Calculated properties

r2SCAN gives a sodium dopant on a gallium site (NaGa) in gallium nitride (charge -1, Cs but nearly C3v symmetry, local vibrational mode: the 4th highest of 8, mostly of atoms other than the defect's Na) (remark: a nearby empty level may soften the modes too much; may lie within the host's longitudinal optical band) a vibrational frequency in the harmonic approximation of 750 cm⁻¹. HSE06 gives the near-interface C_Si centre for SiO2 on the polar faces of 4H-SiC, interface model 3 (1.7 Å into the amorphous SiO2 from interface 1, the Si face, (0001), of 4H-SiC against SiO2, at a site bonded to 4 O, Fermi level at the VBM of 4H-SiC, against graphite and Si) (remark: one site in one model; not checked against measurements) a defect formation energy E_f for q = 0 of 6.03 eV, a defect formation energy E_f for q = -1 of 10.37 eV and a defect formation energy E_f for q = -2 of 12.69 eV. r2SCAN on HSE06 geometries predicts that the gallium–vacancy complex (GaAl–VN) in aluminum nitride (charge 0, spin 1/2, about C1 symmetry, nucleus: Al with 3 N at 1.88 to 1.91 Å, 3.09 Å from the atom with the most spin) (remark: the isotropic part lacks core polarization) has a ²⁷Al Fermi contact coupling A_iso of 117 MHz and an axial part b of the aluminum-27 hyperfine interaction (A∥ = A_iso + 2b) of 9.51 MHz. r2SCAN molecular dynamics gives a recoiling Al atom in AlAs (F-43m) (bonded to 4 As, 144-atom cell at 0 K, kicked along [0.34 0.92 -1], 49° from pointing at a bonded neighbour, on a line that passes 1.0 Å from the Al atom 3.9 Å ahead) (remark: not checked against measurements; from the kinematics of one head-on collision with a free atom) a minimum hydrogen ion kinetic energy to reach the recoil threshold for any stable defect of 68.6 eV, a minimum helium ion kinetic energy to reach the recoil threshold for any stable defect of 21.2 eV, a minimum boron ion kinetic energy to reach the recoil threshold for any stable defect of 11.7 eV, a minimum fluorine ion kinetic energy to reach the recoil threshold for any stable defect of 9.82 eV, a minimum argon ion kinetic energy to reach the recoil threshold for any stable defect of 9.89 eV and a minimum arsenic ion kinetic energy to reach the recoil threshold for any stable defect of 12.2 eV. LDA gives antipolar o-Hf0.5Zr0.5O2 (Pbca) with 12.5% Gd cation substitution compensated by 3.12% vacancies on the O sublattice (in-plane lattice fixed to the polar phase's (111) plane at -2% biaxial strain, most stable orientation of this phase, one Hf14Zr14Gd4O62 special quasirandom structure) (remark: not checked against measurements) a shortest pseudocubic lattice parameter of 5.029 Å, an intermediate axis length of the pseudocubic unit cell of 5.061 Å and a longest pseudocubic lattice parameter of 5.136 Å. HSE06 on r2SCAN geometries predicts that an O atom (bonded to 3 In; 2.38 Å from the defect) at interstitial H (charge -1; as a hydroxyl; nearest metals Ga at 2.4 Å, In at 2.7 Å, Ga at 3.0 Å, Ga at 3.3 Å and Ga at 3.4 Å) in amorphous In-Ga-Zn-O (In:Ga:Zn = 1:4:1) (remark: such values missed their lab check; a learned potential made the glass; metals trap two of the electrons, and in HSE06 such forms are almost never as stable as charge +1; includes a lasting rearrangement of the glass) has a ¹⁷O quadrupole coupling constant (C_Q) of 5.17 MHz. PBEsol gives wurtzite GaN co-doped with Li (8.33% of cation sites) and Ta (8.33% of cation sites) (unstressed, one Ga40Li4Ta4N48 SQS, uniform polarity inversion across the flat-layer hexagonal state) (remark: the same calculation in r2SCAN+rVV10 missed its lab check; real films switch at far lower fields) a homogeneous-switching coercive field from the path's steepest slope, forward of 25.1 MV/cm and an Ec,int from the path's maximum slope, backward direction of 24.6 MV/cm. r2SCAN+rVV10 gives Pt_3 on clean RuAl(110) (unreacted with the surface) (remark: this method missed its lab check; the slab's magnetism may be an artefact) an energy of the heaped or upright form relative to the flat-lying form of 1.99 eV. r2SCAN+rVV10 predicts that one triplet O2 molecule in amorphous-phase Al2O3 (bottleneck of one cell, d(center–nearest atom) = 1.27 Å in the unperturbed host, guest–host d_min = 2.14 Å for O···O) (remark: not checked against measurements; a learned potential made the glass; bonds of the glass change; the search can miss sites where the gas takes an electron or reacts; for the intact gas, which may also react with the glass; the gas only turns or shifts at the saddle; the gas is partly an ion, which semilocal DFT favours; the barrier is only a lower bound for its path; a lower path may be missing) has an ETS − E_gas for permeation (TS: highest point of the easiest path through the glass, gas: free-gas reference state) of 4.76 eV, a diffusion energy barrier ΔE_diff (top of the easiest pathway through the glass, with the lowest-energy site as zero) of 4.35 eV and a ZPVE contribution to the permeation energy barrier of 0.05 eV. HSE06 gives a rhodium dopant on a zinc site (RhZn) in zinc oxide (charge 0, spin 3/2, about C3v symmetry, nucleus: O with 4 Zn at 1.96 to 1.98 Å, 5.01 Å from the atom with the most spin, mean of 6 alike) an isotropic ¹⁷O hyperfine constant A_iso of -0.91 MHz, a ¹⁷O dipolar hyperfine coupling T (A∥ = a_iso + 2T) of -0.21 MHz, a N↑ − N↓ in the atom's Voronoi cell of 0.003 electrons and an atomic p spin population ρp (PAW sphere) of 0.002 electrons. r2SCAN molecular dynamics gives one impact of a neutral 5 eV Cl atom on Si(100)-(2×1) surface with all dimers doubly occupied by Br (one per dimer atom) (along the normal, straight-in line passing 0.93 Å from Br (z = +2.1 Å) and 0.70 Å from Si (z = 0), z from the top, slab at 0 K, when the projectile feels its largest force) (remark: one trajectory, not a mean) a F_net on the projectile of 11.7 eV/Å, an internuclear distance between the projectile and the closest Br atom of 1.87 Å, a depth of the impinging particle referenced to the topmost atom of the host (positive downwards) of -3.58 Å and a projectile KE of 1.66 eV. ωB97M-V/C-PCM//B3LYP-D4 with no outer waters predicts that the substitution equilibrium [Co(H2O)6]³⁺ + Br⁻ ⇄ [CoBr(H2O)5]²⁺ + H2O in aqueous medium (remark: the same calculation in ωB97M-V/SMD missed its lab check; a species may have a lower form) has a log K for binding at 25 °C of 16.3. r2SCAN+rVV10 predicts that polar Pca2₁ HfO2 with cation-site Sc and anion-site H fractions of 6.25% and 3.12% respectively (relaxed lattice parameters and positions (zero stress), one Hf30Sc2O62H2 SQS, no configurational averaging) has a Bader charge of Sc (average) of 2.11 e, a Bader charge of Hf (average) of 2.73 e, a Bader charge of O (average) of -1.37 e and a Bader charge of H (average) of -0.66 e. r2SCAN gives an In atom (bonded to 5 O; 3.51 Å from the defect) at an O vacancy (charge +2; the missing O was bonded to 2 In and 1 Ga; nearest metals Ga at 2.1 Å, In at 2.2 Å, In at 2.3 Å, In at 3.2 Å and Zn at 3.3 Å) in amorphous In-Ga-Zn oxide (In:Ga:Zn = 3:1:1) (remark: not checked against measurements; a learned potential made the glass; includes a lasting rearrangement of the glass; without the cell's charged background, about 0.2 eV higher per unit of positive charge; with the core hole its sign may differ) an initial-state In 1s core-level binding energy shift relative to the In average in the defect-free film of 0.20 eV and an In 1s binding energy shift in the initial-state approximation, relative to the same atom without the defect of -0.28 eV. r2SCAN+rVV10 gives Zn-Zr co-doped h-BN-like AlN (8.33% Zn, 8.33% Zr of cation sites), constrained to be planar (lattice-matched in plane to wurtzite (0001), biaxially strained by +2%, one SQS supercell (Al40Zn4Zr4N48)) an effective coordination number of nitrogen of 3.8 and a d_mean(N), bond length of 1.896 Å. PBEsol on HSE06 geometries gives the gallium–germanium complex (GaSi–GeSi) in alpha-quartz silica (No. 154) (charge 0, spin 1/2, about C1 symmetry, nucleus: Si with 4 O at 1.60 to 1.62 Å, 3.97 Å from the atom with the most spin) (remark: HSE06, which gave the structure, may spread the hole too far; the isotropic part lacks core polarization) an A_iso(²⁹Si) of 7.54 MHz and an anisotropic ²⁹Si hyperfine constant b (A∥ = a + 2b) of -0.47 MHz. r2SCAN+rVV10 gives the reaction Si-O + CH3OH → Si-OCH3 + H-O of one molecule with one Si-O bond in amorphous-phase Zn2SiO4 (single Si–O bond (1.58 Å) selected for a low-lying transition state, with the Si under attack coordinated by 4 O and the leaving O coordinated by 1 Si + 1 Zn, angle to the bond 136°, reactant complex (molecule adjacent, unreacted)) (remark: a learned potential made the glass; other bonds change too) a distance from the molecule-derived O to the attacked Si site of 4.59 Å, a distance of the transferred hydrogen atom from the molecule's oxygen atom of 0.98 Å and a distance between the leaving-group oxygen and the transferring hydrogen of 4.48 Å. RPBE on r2SCAN geometries gives calcium diffusion by exchange with a vacancy in cubic RuTi (No. 221) (from substitutional Ca on the Ru sublattice plus an Ru vacancy, the most stable pair having Ca on an Ti site) (remark: not checked against measurements; a structure wasn't relaxed in its final electronic state; an upper bound; activation energies built on it missed their lab check) a migration barrier in all three dimensions of 3.89 eV and a highest saddle-point energy for solute jumps, relative to the most stable solute–vacancy pair of 1.25 eV. r2SCAN with HSE06 band edges gives Fe on Al's site in rhombohedral LaAlO3 (R-3c) (with the pure elements as reservoirs) (remark: not checked against measurements) a ΔHf (EF = E_VBM + Eg/2) of 4.54 eV and a most stable charge state with the Fermi level at midgap of 0.00 e. RPBE predicts that diffusion of the Si self-interstitial along the (114)[1-10] symmetric tilt grain boundary in C11b WSi2 (remark: not checked against measurements) has a defect segregation energy with respect to bulk WSi2 (negative = bound) of -3.47 eV. HSE06 predicts that Ta on In's site in zinc-blende InP (F-43m) (in its lowest form at each charge) has a min eig(Pij), elastic dipole tensor, q = +1, EF − E_VBM = 0 (positive for expansion) of -1.6 eV, a second-largest principal value of the elastic dipole tensor Pij at q = +1 with the Fermi level at the valence band edge (positive sign for expansion) of -1.6 eV and a largest elastic dipole eigenvalue at charge +1, Fermi energy at the valence-band maximum (positive if the lattice expands) of -0.6 eV. LAK with a full core hole on r2SCAN geometries gives an O atom (neighbours Ga at 1.84 Å (which has 4 O), Ga at 1.89 Å (4 O), Ga at 1.95 Å (5 O); 2.71 Å from the defect) at an O vacancy (charge 0; the missing O was bonded to 3 Ga; nearest metals Ga at 1.5 Å, Ga at 1.8 Å, Ga at 2.4 Å, Ga at 2.9 Å and In at 3.6 Å) in amorphous indium-gallium oxide (1:5 In:Ga) (remark: such values missed their lab check; a learned potential made the glass) a change in oxygen K-edge X-ray absorption onset energy from that of the same atom without the defect of 0.11 eV and an O K-edge XAS centroid shift vs. the same atom in the defect-free structure of -0.23 eV. transition-state theory on PBEsol predicts that a single Ag adatom on Ru(10-10) (remark: the same calculation in r2SCAN+rVV10 missed its lab check on barriers) has a site-to-site jump frequency per path along the second-easiest direction at 25 °C of 11 s⁻¹, a site-to-site jump frequency per path along the second-easiest direction at 100 °C of 1900 s⁻¹, a site-to-site jump frequency per path along the second-easiest direction at 250 °C of 720000 s⁻¹ and a site-to-site jump frequency per path along the second-easiest direction at 400 °C of 1.9e+07 s⁻¹. r2SCAN+rVV10 gives an isolated Ti adatom at the B-type step (triangular microfacet) on Rh(111) (remark: this method missed its lab check on barriers; the slab's magnetism may be an artefact) a terrace hopping barrier, upper terrace of 0.310 eV, an energy barrier for hops parallel to the step, at its lower edge of 0.154 eV, a barrier for adatom descent by rolling over the step edge, from the upper-edge site of 0.829 eV, an EES (hopping), descent saddle relative to terrace saddle of 0.683 eV, an Ea for step descent by exchange (initial state at the upper step edge) of 0.220 eV and a ΔEES for the exchange mechanism, ETS(descent) − ETS(terrace) of 0.075 eV.